{"formula": "amorphous indium gallium zinc oxide with an atomic ratio of In:Ga:Zn = 1:3:2", "case": "Ga atom (bonded to 4 O; 3.51 Å from the defect) at an O vacancy holding two H (charge 0; as two H on metals; the missing O was bonded to 2 In, 1 Ga and 1 Zn; nearest metals In at 1.6 Å, Ga at 1.8 Å, Zn at 2.7 Å, In at 3.3 Å and Ga at 3.8 Å)", "xc": "LAK on r2SCAN geometries", "remark": "such values missed their lab check; a learned potential made the glass; the structure isn't a minimum in HSE06; includes a lasting rearrangement of the glass", "quadrupole coupling C_Q of ⁷¹Ga [MHz]": 21.0}
{"formula": "amorphous indium gallium zinc oxide with an atomic ratio of In:Ga:Zn = 2:3:1", "case": "Ga atom (bonded to 4 O; to 5 O without the defect; 2.25 Å from the defect) at an O vacancy (charge 0; the missing O was bonded to 1 In and 3 Ga; nearest metals In at 1.8 Å, Ga at 2.0 Å, Ga at 2.3 Å, Ga at 2.3 Å and Zn at 3.5 Å)", "xc": "r2SCAN", "remark": "such values missed their lab check; a learned potential made the glass", "quadrupole coupling C_Q of ⁷¹Ga [MHz]": -14.2, "field-gradient asymmetry η": 0.13}
{"formula": "amorphous indium gallium zinc oxide with an atomic ratio of In:Ga:Zn = 2:2:1", "case": "Ga atom (bonded to 4 O; 3.75 Å from the defect) at interstitial H (charge +1; as a hydroxyl; nearest metals Ga at 2.2 Å, Ga at 2.5 Å, Ga at 2.7 Å, In at 2.8 Å and Ga at 3.3 Å)", "xc": "LAK on r2SCAN geometries", "remark": "such values missed their lab check; a learned potential made the glass", "quadrupole coupling C_Q of ⁷¹Ga [MHz]": -13.2}
{"formula": "amorphous InGaZnO4 (cooled at 3 K/ps)", "case": "Ga atom (bonded to 5 O; 2.14 Å from the defect) at an O vacancy (charge +2; the missing O was bonded to 3 Ga; nearest metals Ga at 1.7 Å, Ga at 2.1 Å, Ga at 2.7 Å, Ga at 2.7 Å and In at 3.3 Å)", "xc": "LAK on r2SCAN geometries", "remark": "such values missed their lab check; a learned potential made the glass; includes a lasting rearrangement of the glass", "quadrupole coupling C_Q of ⁷¹Ga [MHz]": -22.7}
{"formula": "amorphous In-Ga-Zn oxide (In:Ga:Zn = 4:2:3)", "case": "Ga atom (bonded to 4 O; 3.46 Å from the defect) at an O vacancy (charge 0; the missing O was bonded to 1 In, 1 Ga and 1 Zn; nearest metals In at 1.4 Å, Zn at 1.9 Å, Zn at 2.7 Å, Ga at 3.1 Å and In at 3.4 Å)", "xc": "HSE06 on r2SCAN geometries", "remark": "such values missed their lab check; a learned potential made the glass", "quadrupole coupling C_Q of ⁷¹Ga [MHz]": 16.2}
{"formula": "amorphous Ga2O3", "case": "Ga atom (bonded to 4 O; 2.52 Å from the defect) at interstitial H (charge -1; as a hydroxyl; nearest metals Ga at 2.5 Å, Ga at 2.5 Å, Ga at 2.6 Å, Ga at 2.7 Å and Ga at 2.7 Å)", "xc": "LAK on r2SCAN geometries", "remark": "such values missed their lab check; a learned potential made the glass; metals trap two of the electrons, and in HSE06 such forms are almost never as stable as charge +1; includes a lasting rearrangement of the glass; the sign means little, as η is near 1", "quadrupole coupling C_Q of ⁷¹Ga [MHz]": 20.1}
{"formula": "amorphous indium gallium zinc oxide with an atomic ratio of In:Ga:Zn = 1:2:1", "case": "Ga atom (bonded to 5 O; 3.54 Å from the defect) at interstitial H (charge -1; as a hydroxyl; nearest metals In at 2.5 Å, In at 2.6 Å, In at 2.6 Å, Ga at 2.9 Å and In at 3.0 Å)", "xc": "r2SCAN", "remark": "such values missed their lab check; a learned potential made the glass; it may ionize in a larger cell; metals trap two of the electrons, and in HSE06 such forms are almost never as stable as charge +1; includes a lasting rearrangement of the glass", "quadrupole coupling C_Q of ⁷¹Ga [MHz]": -27.7, "field-gradient asymmetry η": 0.67}
{"formula": "amorphous ternary oxide containing gallium and zinc in a mole ratio of 5 to 1", "case": "Ga atom (bonded to 4 O; 3.20 Å from the defect) at an O vacancy holding two H (charge 0; as two H on metals; the missing O was bonded to 2 Ga and 2 Zn; nearest metals Zn at 1.8 Å, Ga at 2.0 Å, Ga at 2.1 Å, Zn at 2.3 Å and Ga at 3.3 Å)", "xc": "LAK on r2SCAN geometries", "remark": "such values missed their lab check; a learned potential made the glass", "quadrupole coupling C_Q of ⁷¹Ga [MHz]": 14.2}
{"formula": "amorphous ternary oxide containing indium and gallium in a mole ratio of 1 to 1", "case": "Ga atom (bonded to 6 O; 3.68 Å from the defect) at interstitial H (charge -1; as a hydroxyl; nearest metals In at 2.4 Å, In at 2.5 Å, Ga at 2.8 Å, In at 2.9 Å and In at 3.0 Å)", "xc": "LAK on r2SCAN geometries", "remark": "such values missed their lab check; a learned potential made the glass; it may ionize in a larger cell; metals trap two of the electrons, and in HSE06 such forms are almost never as stable as charge +1; includes a lasting rearrangement of the glass", "quadrupole coupling C_Q of ⁷¹Ga [MHz]": 12.6}
{"formula": "amorphous ternary oxide containing gallium and zinc in a mole ratio of 1 to 2", "case": "Ga atom (bonded to 5 O; 3.94 Å from the defect) at an O vacancy (charge +2; the missing O was bonded to 4 Zn; nearest metals Zn at 2.2 Å, Zn at 2.6 Å, Zn at 3.0 Å, Ga at 3.1 Å and Zn at 3.2 Å)", "xc": "LAK on r2SCAN geometries", "remark": "such values missed their lab check; a learned potential made the glass", "quadrupole coupling C_Q of ⁷¹Ga [MHz]": -13.5}
{"formula": "amorphous ternary oxide containing indium and gallium in a mole ratio of 2 to 1", "case": "Ga atom (neighbours O at 1.87, 1.89, 1.95 and 1.98 Å; H at 1.93 Å; nearest metal In at 3.03 Å; 1.93 Å from the defect) at an O vacancy holding one H (charge -1; as H on metal; the missing O was bonded to 3 In and 1 Ga; nearest metals In at 1.7 Å, Ga at 2.2 Å, In at 2.2 Å, Ga at 2.5 Å and Ga at 3.5 Å)", "xc": "LAK on r2SCAN geometries", "remark": "such values missed their lab check; a learned potential made the glass; metals trap two of the electrons, and in HSE06 such forms are almost never as stable as charge +1", "quadrupole coupling C_Q of ⁷¹Ga [MHz]": 10.5, "field-gradient asymmetry η": 0.39}
{"formula": "amorphous indium gallium zinc oxide with an atomic ratio of In:Ga:Zn = 4:1:1", "case": "Ga atom (bonded to 5 O at 1.88 to 2.03 Å), defect-free, melt-quenched sample 4", "xc": "LAK on r2SCAN geometries", "remark": "such values missed their lab check; a learned potential made the glass; the sign means little, as η is near 1", "quadrupole coupling C_Q of ⁷¹Ga [MHz]": -18.7}
{"formula": "amorphous In-Ga-Zn oxide (In:Ga:Zn = 3:1:2)", "case": "Ga atom (bonded to 5 O; 2.98 Å from the defect) at interstitial H (charge -1; as a hydroxyl; nearest metals Zn at 2.2 Å, In at 2.4 Å, In at 2.6 Å, In at 2.7 Å and Ga at 3.0 Å)", "xc": "HSE06 on r2SCAN geometries", "remark": "such values missed their lab check; a learned potential made the glass; metals trap two of the electrons, and in HSE06 such forms are almost never as stable as charge +1", "quadrupole coupling C_Q of ⁷¹Ga [MHz]": -22.7}
{"formula": "amorphous ternary oxide containing indium and gallium in a mole ratio of 1 to 5", "case": "Ga atom (bonded to 5 O at 1.82 to 2.18 Å), defect-free, melt-quenched sample 2", "xc": "r2SCAN with semicore states", "remark": "such values missed their lab check; a learned potential made the glass; the sign means little, as η is near 1", "quadrupole coupling C_Q of ⁷¹Ga [MHz]": -22.2}
{"formula": "amorphous In-Ga-Zn oxide (In:Ga:Zn = 2:1:2)", "case": "Ga atom (bonded to 4 O; to 5 O without the defect; 2.42 Å from the defect) at interstitial H (charge +1; as a hydroxyl; nearest metals Ga at 2.4 Å, In at 2.4 Å, In at 2.7 Å, Zn at 2.8 Å and Zn at 3.0 Å)", "xc": "HSE06 on r2SCAN geometries", "remark": "such values missed their lab check; a learned potential made the glass", "quadrupole coupling C_Q of ⁷¹Ga [MHz]": 19.3}
{"formula": "amorphous indium gallium zinc oxide with an atomic ratio of In:Ga:Zn = 5:1:3", "case": "Ga atom (bonded to 4 O; 3.49 Å from the defect) at an O vacancy (charge +2; the missing O was bonded to 1 Ga and 2 Zn; nearest metals Zn at 2.4 Å, Zn at 2.5 Å, Ga at 2.7 Å, In at 2.9 Å and Ga at 3.4 Å)", "xc": "HSE06 on r2SCAN geometries", "remark": "such values missed their lab check; a learned potential made the glass", "quadrupole coupling C_Q of ⁷¹Ga [MHz]": 25.6}